Simulation summary

| Compound | Symmetry | Functional | Modulus of elasticity in shear [GPa] | Young's modulus [GPa] |
|---|---|---|---|---|
| Mn3Au4O8 | P41212 | r²SCAN+U | 41 | 111 |
| triclinic ordered La2Hf0.5Ti0.5NbO3N3 | P1, No. 1 | r2SCAN meta-GGA | 88 | 225 |
| cubic TiNb6MoC8 | Fm-3m, No. 225 | r2SCAN meta-GGA | 217 | 528 |
| orthorhombic Ti2Zn3Al3 | Pmmm, No. 47 | r2SCAN meta-GGA | 86 | 208 |
| orthorhombic Au3NbTe4 | Fmm2, No. 42 | r²SCAN+rVV10 | 18 | 46 |
| Na2Li2NbO4 | P2/c | r2SCAN meta-GGA | 19 | 52 |
| rhombohedral K2Cu3O2Cl | R-3m, No. 166 | r²SCAN+rVV10 | 11 | 28 |
| IrO3 | P6322 | r2SCAN meta-GGA | 119 | 298 |